Simulation summary

Au₄Na₂KCs (Pmmm, orthorhombic), 1 + 1 superlattice by PBE => mean interatomic distance between potassium and its 14 nearest neighbouring atoms 3.698 Å